First-principles data

## aqueous [Ni(HS)(H2O)5]⁺, octahedral, triplet; ligand, in any protonation state: sulfide
ωB97M-V/SMD//B3LYP-D4 with no outer waters results
partial charge on Ni from IAO population analysis: 1.32 e
total IAO charge on coordinated HS: -0.73 e
mean IAO charge of the aqua ligands: 0.08 e
partial charge on the most positive H atom from intrinsic atomic orbital analysis: 0.432 e
spin population ρs(Ni): 1.74

## [Ni(S₂O₃)(H₂O)₅] dissolved in water, octahedral, triplet, ligand bound by 1 S; ligand, in any protonation state: thiosulfate
ωB97M-V/SMD//B3LYP-D4 with no outer waters results
partial charge on Ni from IAO population analysis: 1.33 e
total IAO charge on coordinated S₂O₃: -1.61 e
mean IAO charge of the aqua ligands: 0.06 e
partial charge on the most positive H atom from intrinsic atomic orbital analysis: 0.433 e
spin population ρs(Ni): 1.75